Simulation summary

## Rh2CoRu5Ni4 in Cm
HSEsol results
remark: doubtful: it includes the strain energy of another functional's geometry
energy of mixing from RhCo3Ni2 and RhRu3Ni2 in the Amm2 structure: -81.96 meV/atom